Task: estimate the DFT-HSE06 result for a nitrogen–manganese defect pair (N_i–Mn_Ga) in wurtzite GaN (P6_3mc) (charge -1, spin 2, about Cs symmetry, nucleus: Ga with 4 N at 1.91 to 1.97 Å, 3.26 Å from the atom with the most spin) (remark: the isotropic part lacks core polarization).
Answer: isotropic ⁶⁹Ga hyperfine coupling a 7.12 MHz and axial ⁶⁹Ga hyperfine coupling b (A∥ = a + 2b) 0.68 MHz

Task: estimate the DD-r2SCAN result for a hydrogen–magnesium defect pair (H_i–Mg_Al) in alpha-Al2O3 (R-3c) (overall spin moment 1 μB when the defect charge is -1, 0 μB when it is -2, metastable arrangement when it is -1) (remark: one charge is never the lowest (negative U); the pair isn't bound at some charges).
Answer: transition level above valence band (-1/-2) 6.40 eV and transition level below conduction band (-1/-2) 3.74 eV

Q: What does DFT-r2SCAN give for an O atom (bonded to 3 In; 3.61 Å from the defect) at an O vacancy (charge +2; the missing O was bonded to 2 In, 1 Ga and 1 Zn; nearest metals Ga at 1.6 Å, Zn at 2.1 Å, In at 2.6 Å, In at 2.8 Å and Zn at 3.4 Å) in amorphous phase of In-Ga-Zn-O with 2:1:2 cation stoichiometry (remark: such values missed their lab check; a learned potential made the glass)?
A: The quadrupole coupling C_Q of ¹⁷O is 3.73 MHz and the field-gradient asymmetry η is 0.53.

Q: What does DFT-r2SCAN give for a magnesium–fluorine defect pair (Mg_Si–F_O) in alpha-quartz SiO2 (net magnetization 1 μB (q = +2), 0 μB (q = +1)) (remark: it has rearranged away from the named sites; the spin is unsure; one charge would lose its carrier to a band; this method missed its lab check)?
A: The transition level above valence band (+2/+1) is -0.26 eV and the transition level below conduction band (+2/+1) is 6.86 eV.

Task: estimate the HSE06 ΔSCF on r2SCAN geometries result for an O atom (neighbours Ga at 1.87 Å (which has 4 O), Ga at 1.98 Å (4 O), Ga at 1.99 Å (4 O), In at 2.28 Å (6 O); H at 2.28 Å; 2.28 Å from the defect) at an O vacancy holding two H (charge 0; as two H on metals; the missing O was bonded to 3 Ga; nearest metals Ga at 2.0 Å, Ga at 2.1 Å, Ga at 2.5 Å, Ga at 3.4 Å and In at 3.5 Å) in a-InGaO (In:Ga = 1:5) (remark: not checked against measurements; a learned potential made the glass).
Answer: core-level O 1s binding-energy shift (relative to its element's mean in the defect-free film) 0.36 eV

Q: What does rev-vdW-DF2//r2SCAN+rVV10 give for the reaction CH3* + H* → CH4(g) (recombinative desorption) at two top atoms that face each other across a trough (Ga-CH3 and Sb-H) on otherwise adsorbate-free GaSb(110) surface (surface supercell of 1.58 nm²) (remark: r2SCAN+rVV10 missed its lab check on barriers)?
A: The activation barrier is 1.00 eV and the reverse barrier (from the adsorbed products) is 1.95 eV.

Q: What does CCSD(T)//ωB97X-D3(BJ) give for the gas-phase ligand exchange MgCp2 + AlH3 → MgHCp + AlH2Cp (remark: not checked against measurements)?
A: The reaction enthalpy at 298 K is 81.4 kJ/mol.

Task: estimate the ωB97M-V/SMD//B3LYP-D4 result for the first transition state of wet HF etching of the Si-N bond in Si(NH2)(OH)2-N(SiH3)2, a silicon nitride cluster model, with HCl in the solution (3 further explicit waters, etchant at 1 mol/L, its parts already together, associative path; at this point: Si-F forms).
Answer: Si-N Wiberg bond order (bond to the leaving group) 0.77, intrinsic atomic orbital charge on the central Si 1.86 e, intrinsic atomic orbital charge on the leaving N -1.34 e and Si-F Wiberg bond order (forming bond) 0.12

Q: What does DFT-PBEsol give for the band of the C-H stretch of CH2 bonded to two C (the 3rd highest in wavenumber of 3 such; one mode per cell) at the reacting site after the step Ru(EtCp)2 → C14H17Ru* + H* (Ru(EtCp)2 dissociates at a C-H bond of an ethyl's CH3) on Ir(111) surface with a (2×2) overlayer of O in fcc hollows at 0.25 ML coverage (simulation cell of 1.0 nm²) (remark: not checked against measurements; the product may have lower forms)?
A: The infrared intensity (per cell, field normal to the surface) is 9.8 km/mol.

Q: What does LAK with a full core hole on r2SCAN geometries give for an O atom (neighbours Ga at 1.81 Å (which has 3 O), Ga at 1.85 Å (4 O), Zn at 1.92 Å (3 O); 2.54 Å from the defect) at an O vacancy (charge 0; the missing O was bonded to 3 Ga and 1 Zn; nearest metals Ga at 1.6 Å, Ga at 1.7 Å, Ga at 2.1 Å, Zn at 2.4 Å and Ga at 3.1 Å) in a-GaZnO (Ga:Zn = 1:2) (remark: such values missed their lab check; a learned potential made the glass)?
A: The shift of the onset of the O K-edge absorption (relative to the same atom without the defect) is -0.57 eV and the shift of the centroid of the O K-edge absorption (relative to the same atom without the defect) is -0.03 eV.

Task: estimate the DFT-r2SCAN result for an In atom (with a share of the trapped electrons; neighbours O at 2.15, 2.20, 2.31 and 2.61 Å; nearest metal In at 2.87 Å; 5.34 Å from the defect) at interstitial H (charge -1; as a hydroxyl; nearest metals Ga at 2.4 Å, Zn at 2.5 Å, In at 2.6 Å, Zn at 2.8 Å and Zn at 2.8 Å) in amorphous phase of In-Ga-Zn-O with 1:3:2 cation stoichiometry (remark: a learned potential made the glass; metals trap two of the electrons, and in HSE06 such forms are almost never as stable as charge +1).
Answer: gain of s electrons in the atom's sphere (relative to the same atom without the defect) 0.21

Task: estimate the harmonic transition-state theory on RPBE//rev-vdW-DF2 result for cleavage of Ni(CH2CHCH2)2* into Ni(CH2CHCH2)(CH2CCH2)* + H* on a δ-Ni2Si(100) slab (cell axes b < a < c) terminated by Ni and pre-covered by 13.4 Si per nm² (A = 1.05 nm²) (remark: the surface itself rearranges; the barrier may be far too high, as the path may not begin at the reactant's lowest pose; DFT didn't follow the whole path; may be too fast, as any rise to the separated fragments isn't counted).
Answer: log10 of the forward rate constant in s⁻¹ (200 °C) -8.0, log10 of the forward rate constant in s⁻¹ (300 °C) -4.5 and log10 of the forward rate constant in s⁻¹ (400 °C) -2.0